{"formula": "an O vacancy near the interface of amorphous HfO2 on amorphous In2O3", "case": "0.3 Å into the amorphous In2O3 from interface 2, at a site bonded to 2 Hf + 2 In, Fermi level at the VBM of amorphous In2O3, against O2 molecules", "xc": "DFT-HSE06", "remark": "one site in one model; the defect moves or rebonds away from this site; not converged with the cell's size; a lower structure may be missing; not checked against measurements", "defect formation energy E_f for q = +2 [eV]": -2.64}
{"formula": "substitutional N on the O site in amorphous In-Zn-O (In:Zn = 1:2)", "case": "oxygen position formerly bound to four indium atoms at 2.11, 2.13, 2.26 and 2.32 Å, Fermi level at the bottom of the conduction band, relative to half a molecule each of N2 and O2", "xc": "DFT-HSE06", "remark": "a learned potential made the glass; not checked against measurements, and a related check on crystals missed; one site in one model", "E^f (q = -1) [eV]": 3.77}
{"formula": "Ti(N(CH3)2)Cp adsorbed on Al-terminated Al3Ti(110)", "xc": "rev-vdW-DF2", "remark": "this method missed its lab check", "ΔE_form (ref. Ti(s), CH4(g), NH3(g), H2(g)) [eV]": 4.75}
{"formula": "a-In2O3 with interstitial O", "case": "site geometry at q = 0: peroxide, O(1)–In 2.12, 2.20 Å, O(2)–In 2.17, 2.21 Å, EF = EC, ½O2 reference", "xc": "HSE06 (relaxed in HSE06)", "remark": "a learned potential made the glass; not checked against measurements, and a related check on crystals missed; one site in one model", "E^f (q = 0) [eV]": 0.93, "E^f (q = -1) [eV]": 1.07, "E^f (q = -2) [eV]": 0.45}
{"formula": "Mo(PF3)/Mo3Si(110) (Si-terminated)", "xc": "rev-vdW-DF2", "remark": "this method missed its lab check", "ΔE_form (ref. Mo(s), HF(g), PH3(g), H2(g)) [eV]": -1.61}
{"formula": "CH3NHCCH2 on the (0001) surface of ruthenium", "xc": "r2SCAN+rVV10//rev-vdW-DF2", "remark": "the same calculation in rev-vdW-DF2 missed its lab check", "ΔEf (vs. CH4(g), NH3(g), H2(g)) [eV]": 2.00}
{"formula": "N on O's site in amorphous Ga-Zn oxide (Ga:Zn = 2:1)", "case": "at an O site originally bonded to Ga at 1.84 Å, Ga at 1.86 Å, Ga at 1.89 Å, Fermi level at the conduction band minimum, against ½N2 and ½O2", "xc": "HSE06 (relaxed in HSE06)", "remark": "a learned potential made the glass; not checked against measurements, and a related check on crystals missed; one site in one model", "E^f (q = +1) [eV]": 6.05, "E^f (q = 0) [eV]": 4.56, "E^f (q = -1) [eV]": 3.42}
{"formula": "C2H5 on Al-terminated θ-CuAl2(001) with 10.9 preadsorbed N atoms per nm²", "case": "surface cell area 1.46 nm²", "xc": "RPBE//rev-vdW-DF2", "remark": "the same calculation in rev-vdW-DF2 missed its lab check on clean surfaces; the surface itself rearranges; may include a further rebuilding of the surface", "E_f (vs. CH4(g), H2(g)) [eV]": 1.70, "change in adsorption energy relative to the clean surface (positive = weaker binding) [eV]": 0.34}
{"formula": "BHN(C(CH3)(NCH(CH3)2))(CH(CH3)2) surface species on Co(0001)", "xc": "optB88-vdW//rev-vdW-DF2", "remark": "the same calculation in rev-vdW-DF2 missed its lab check", "formation energy (gas-phase reference states: BH3, NH3, CH4, H2) [eV]": 3.38}
{"formula": "SiH3SiH2SiH2 on the Sc/Si-terminated ScSi(010) surface (c < a < b setting)", "xc": "rev-vdW-DF2", "remark": "this method missed its lab check; the program warned about an electronic state", "E_f (vs. SiH4(g), H2(g)) [eV]": -1.96}
{"formula": "SiBr2N(CH3)2/NbSi2(10-12) (Si-terminated)", "xc": "rev-vdW-DF2", "remark": "this method missed its lab check; some starts fell apart, so it may be short-lived", "E_f vs. CH4(g), NH3(g), SiH4(g), HBr(g) and H2(g) [eV]": -1.87}
{"formula": "Ru(Me-amd)2(CO) adsorbed on Ru/Si-terminated CsCl-type RuSi(110)", "case": "Me-amd: N,N'-dimethylacetamidinate", "xc": "r2SCAN+rVV10//rev-vdW-DF2", "remark": "the same calculation in rev-vdW-DF2 missed its lab check", "ΔE_form, energy zero set by solid Ru and CH4, NH3, H2O and H2 gases [eV]": 9.52}
{"formula": "Ga vacancy near the interface of Al2O3 on GaN(0001)", "case": "4.2 Å into the GaN from interface 2, the N face, (000-1), of GaN against Al2O3, at a site bonded to 4 N, Fermi level at the VBM of GaN, against α-Ga", "xc": "HISS", "remark": "one site in one model; the defect moves or rebonds away from this site; not converged with the cell's size; an unsure charge correction; a hybrid's energy for a metal is a doubtful reference; not checked against measurements", "defect formation energy E_f for q = +4 [eV]": 3.66}
{"formula": "SiH2 adsorbed on Si-terminated IrSi(011) (axes b < a < c)", "xc": "RPBE//rev-vdW-DF2", "remark": "the same calculation in rev-vdW-DF2 missed its lab check; some starts fell apart, so it may be short-lived", "E_f (vs. SiH4(g), H2(g)) [eV]": -0.88}
{"formula": "SiH2N(C(CH3)(NCH(CH3)2))(CH(CH3)2) on the silicon-terminated face of (111)-oriented NiSi2", "xc": "RPBE//rev-vdW-DF2", "remark": "the same calculation in rev-vdW-DF2 missed its lab check", "formation energy (gas-phase reference states: CH4, NH3, SiH4, H2) [eV]": 8.65}
{"formula": "interstitial Cl in amorphous In-Ga-Zn oxide (In:Ga:Zn = 2:3:1)", "case": "at a site where it rests at charge -1 as a chloride ion, with Cl bonded to In at 2.47 Å, In at 2.67 Å, Fermi level at the conduction band minimum, against ½Cl2", "xc": "DFT-r2SCAN", "remark": "a learned potential made the glass; not checked against measurements; one site in one model", "E^f (q = -1) [eV]": -0.67}
{"formula": "CH3NCH adsorbate on Al-terminated γ-TiAl (110)", "xc": "RPBE//rev-vdW-DF2", "remark": "the same calculation in rev-vdW-DF2 missed its lab check", "ΔEf (vs. CH4(g), NH3(g), H2(g)) [eV]": 2.94}
{"formula": "CH3C(N)NH2 adsorbed on the Al/Co termination of CoAl(110)", "xc": "r2SCAN+rVV10//rev-vdW-DF2", "remark": "the same calculation in rev-vdW-DF2 missed its lab check; the slab's lower magnetic state isn't used", "ΔEf (vs. CH4(g), NH3(g), H2(g)) [eV]": 1.07}
{"formula": "CH3CH adsorbed on the Al/Sc termination of Al3Sc(111)", "xc": "optB88-vdW//rev-vdW-DF2", "remark": "the same calculation in rev-vdW-DF2 missed its lab check", "E_f (vs. CH4(g), H2(g)) [eV]": 1.00}
{"formula": "interstitial N2 in a-InGaZnO with In:Ga:Zn = 10:1:1", "case": "at a site beside a void where it rests at charge 0 as an N2 molecule, with N bonded to Zn at 2.47 Å, and N bonded to In at 2.63 Å, Fermi level at the conduction band minimum, against N2 gas", "xc": "HISS", "remark": "a learned potential made the glass; not checked against measurements; without dispersion; one site in one model", "E^f (q = 0) [eV]": 1.10}
{"formula": "NiCp adsorbed on Ni/Si-terminated NiSi(111)", "xc": "r2SCAN+rVV10//rev-vdW-DF2", "remark": "the same calculation in rev-vdW-DF2 missed its lab check", "reaction energy of formation from solid nickel, gaseous CH4 and gaseous H2 [eV]": 4.61}
{"formula": "SiClOCH3/TaSi2(10-12) (Si-terminated)", "xc": "optB88-vdW//rev-vdW-DF2", "remark": "the same calculation in rev-vdW-DF2 missed its lab check", "E_f vs. CH4(g), H2O(g), SiH4(g), HCl(g) and H2(g) [eV]": -1.30}
{"formula": "cyclo[CCCHCHCHCH] adsorbed on Si-terminated C54-TiSi2(111)", "xc": "rev-vdW-DF2", "remark": "this method missed its lab check", "E_f (vs. CH4(g), H2(g)) [eV]": 6.30}
{"formula": "chlorine interstitial in low-density a-InGaZnO4 with a density of 4.75 g cm⁻³", "case": "site where it sits as a chloride ion in charge state -1, Cl bonded to Zn at 2.39 Å and In at 2.54 Å, EF at the CBM, relative to ½Cl2", "xc": "HSE06 (relaxed in HSE06)", "remark": "a learned potential made the glass; not checked against measurements; one site in one model; includes a lasting rearrangement of the glass", "E^f (q = -1) [eV]": -2.52}